ZrCo5 [F-43m, cubic], -1.2% uniaxial strain along [111]
functional: PBEsol+DMFT
computed band gap Eg: 0.00 eV

Ba3NiO4 [R-3c, rhombohedral], +0.5% biaxial strain in the (0001) plane
functional: PBEsol+DMFT
computed band gap Eg: 2.77 eV

SiO2 [Cc, monoclinic], +4.5% shear strain between [010] and [001]
functional: HSE
computed band gap Eg: 7.38 eV
experiment: unstrained SiO2 (hexagonal, P3121): band gap = 8.9 eV (direct)

Mg3CdZn2S6 [Cm, monoclinic]
functional: HSE
computed band gap Eg: 3.61 eV

Sc4ZrFe5 [P4/mmm, tetragonal], at 6 GPa
functional: MS-PBEl
computed band gap Eg: 0.00 eV

C10H8N6 [P21], at 1 GPa
functional: LAK
computed band gap Eg: 4.10 eV

Cd2Hg2SeTe3 [Fmm2, orthorhombic]
functional: HSE
computed band gap Eg: 0.61 eV

Cd6S2SeTe3 [P3m1]
functional: GW (G0W0@HSE06)
computed band gap Eg: 1.25 eV

Hg2SiTe4 [P1, triclinic]
functional: HSE
computed band gap Eg: 1.08 eV

BiSbOSe2 [Cmc21], on the lattice of BiSbOS2
functional: mBJ
computed band gap Eg: 0.96 eV

SrZrO3 [Cmcm]
functional: HSE06@PBE
computed band gap Eg: 5.42 eV

RuAgF6 [P-31c, trigonal], at 5 GPa
functional: HSE
computed band gap Eg: 2.10 eV

Hf2CN [Pmm2, orthorhombic]
functional: HSE
computed band gap Eg: 0.00 eV

MgGeZnSe3 [P3m1, trigonal], at 1.5 GPa
functional: HSE
computed band gap Eg: 0.47 eV

Ta7Co [Pm-3, cubic]
functional: vdW-DF-cx
computed band gap Eg: 0.00 eV

HfO2 [Pmn21], +3.38% shear strain between [100] and [010]
functional: GGA-PBEsol
computed band gap Eg: 3.69 eV
experiment: unstrained HfO2 (phase not stated): band gap = 5.8 eV

SrCaAu2Sn2 [P-3m1, trigonal]
functional: TPSS
computed band gap Eg: 0.00 eV

CdHgZn2Te4 [Cm], -0.5% biaxial strain in the (001) plane
functional: HSE06@PBE
computed band gap Eg: 1.13 eV

InAlO3 [R3c, rhombohedral], -1% biaxial strain in the (0001) plane
functional: evGW@r2SCAN
computed band gap Eg: 5.06 eV

ZnSc2SnO6 [R3, rhombohedral]
functional: HSE
computed band gap Eg: 4.77 eV

stannite Ag2ZnSnS4, at 6 GPa
functional: r2SCAN0
computed band gap Eg: 2.45 eV

ZrSi2O6 [C2]
functional: PBE0
computed band gap Eg: 7.72 eV

C8H8Br4 [P21/c], +2.25% biaxial strain in the (001) plane, other dimensions held
functional: HSE06+D3
computed band gap Eg: 4.59 eV

CsSrBiBr6 [P-31c, trigonal], on the lattice of CsCaBiBr6
functional: r²SCAN
computed band gap Eg: 4.14 eV

Nb2WMoSe8 [Pmm2, orthorhombic], +0.75% uniaxial strain along [100]
functional: optB88-vdW
computed band gap Eg: 0.00 eV

moissanite-6H (SiC), started as P63mc (form 2)
functional: LDA
computed band gap Eg: 2.06 eV
experiment: band gap = 3.0 eV (6H, 300 K)

SnCd3STe3 [P3m1]
functional: PBE0
computed band gap Eg: 1.04 eV

RuIn3 [P42/mnm], +0.5% uniaxial strain along [100]
functional: HSE
computed band gap Eg: 0.56 eV

CH3N3O2Se [P-1, triclinic]
functional: HISS
computed band gap Eg: 5.80 eV

Li2PbSnS2Se2 [P2, monoclinic], +1.5% biaxial strain in the (001) plane, other dimensions held
functional: GGA-PBEsol
computed band gap Eg: 1.59 eV

Ta5NbMo6 [Immm, orthorhombic], -4.5% biaxial strain in the (100) plane, other dimensions held
functional: GGA-PBEsol
computed band gap Eg: 0.00 eV

AlGaNb2O8 [Cm, monoclinic]
functional: PBE0
computed band gap Eg: 5.78 eV